Computed values

- Ni₃Mn₃V₄O₁₆ in No. 155: r²SCAN+U (remark: the magnetic order is undecided) largest atomic moment 4.10 μB, magnetisation 0.24 T, lead of parallel spins over the best other order -5 meV per magnetic atom
- Al₇TiTa₁₆O₄₈ in No. 42: r2SCAN (remark: the magnetic order is undecided) largest atomic moment 0.15 μB, magnetisation 0.01 T
- Ba₄W₃O₁₂ in No. 166: r²SCAN+rVV10 largest atomic moment 0.49 μB, magnetisation 0.00 T, size of the spin polarisation at Fermi level 0.00 %, lead of parallel spins over the best other order -19 meV per magnetic atom
- Hf₂Co₃Ni in No. 166: r2SCAN largest atomic moment 1.48 μB, magnetisation 0.46 T, size of the spin polarisation at Fermi level 33 %, lead of parallel spins over the best other order 27 meV per magnetic atom
- Cu₁₆Ta₃Nb₁₂WO₄₈ in No. 3: r2SCAN largest atomic moment 0.06 μB, magnetisation 0.01 T, size of the spin polarisation at Fermi level 82 %, lead of parallel spins over the best other order 6 meV per magnetic atom
- Sc₃Co₂Si₃ in No. 63: r2SCAN (remark: the magnetic order is undecided) largest atomic moment 0.87 μB, magnetisation 0.00 T, size of the spin polarisation at Fermi level 0.00 %, lead of parallel spins over the best other order -4 meV per magnetic atom
- NbFe₂Ni₈Ga₅ in No. 123: r2SCAN largest atomic moment 3.12 μB, magnetisation 0.00 T, size of the spin polarisation at Fermi level 0.00 %, lead of parallel spins over the best other order -37 meV per magnetic atom
- HfTiSiS₂ in No. 129: r2SCAN (remark: the magnetic order is undecided) largest atomic moment 0.54 μB, magnetisation 0.00 T, size of the spin polarisation at Fermi level 0.00 %, lead of parallel spins over the best other order -3 meV per magnetic atom
- Cu₆Ge₅O₁₄(SO₄) in No. 1: r²SCAN+U largest atomic moment 0.69 μB, magnetisation 0.00 T, lead of parallel spins over the best other order -6 meV per magnetic atom
- Sc2CoSi2 in C2/m: r2SCAN (remark: the magnetic order is undecided) largest atomic moment 0.67 μB, magnetisation 0.02 T, size of the spin polarisation at Fermi level 30 %, lead of parallel spins over the best other order 0.0 meV per magnetic atom
- Ba₄Sr₅Mn₈TiO₂₇ in No. 160: r2SCAN largest atomic moment 2.40 μB, magnetisation 0.00 T, lead of parallel spins over the best other order -124 meV per magnetic atom
- Gd₂Mo₃O₁₂ in No. 230: r2SCAN (remark: the magnetic order is undecided) largest atomic moment 6.86 μB, magnetisation 0.00 T, lead of parallel spins over the best other order 0.0 meV per magnetic atom